{"compound": "barium hexafluoridorhodate(IV) (BaRhF6)", "space_group": "R-3m, No. 166", "system": "O_{F} center, 16.7% O", "method": "AM05", "mean density of states in a window of roughly ±0.4 eV centred on EF [states/eV per atom]": 0.533, "spin polarisation near the Fermi level [%]": -21.78, "M_tot per cell [Bohr magnetons]": 0.528, "largest local spin magnetic moment μ_spin [Bohr magnetons]": 0.263}
{"compound": "In3Te4", "space_group": "P-43m, No. 215", "method": "r²SCAN", "mean density of states in a window of roughly ±0.4 eV centred on EF [states/eV per atom]": 0.528}
{"compound": "Ca3ScNBi2", "space_group": "Immm", "method": "optB88-vdW", "mean density of states in a window of roughly ±0.4 eV centred on EF [states/eV per atom]": 0.097}
{"compound": "HfTiMoSi6", "space_group": "P2, No. 3", "method": "HSE", "mean density of states in a window of roughly ±0.4 eV centred on EF [states/eV per atom]": 0.223}
{"compound": "ErV17B12", "space_group": "P4/m, No. 83", "method": "r²SCAN", "mean density of states in a window of roughly ±0.4 eV centred on EF [states/eV per atom]": 0.468, "spin polarisation near the Fermi level [%]": -2.92, "largest local spin magnetic moment μ_spin [Bohr magnetons]": 2.978}
{"compound": "In2Ga2N3As", "space_group": "P3m1", "system": "Sn substituting for As, 1 in 4", "method": "GGA-PBEsol", "remark": "doubtful", "mean density of states in a window of roughly ±0.4 eV centred on EF [states/eV per atom]": 0.114}
{"compound": "Hf3Te", "space_group": "P1", "system": "neutral Hf vacancy (next to 10 Hf and 3 Te), 32-atom cell", "method": "HSE", "mean density of states in a window of roughly ±0.4 eV centred on EF [states/eV per atom]": 0.534}
{"compound": "La2Ni3Ga2", "space_group": "P21/m", "system": "In substituting for Ga, 1 in 8", "method": "r2SCAN+SOC", "mean density of states in a window of roughly ±0.4 eV centred on EF [states/eV per atom]": 0.661}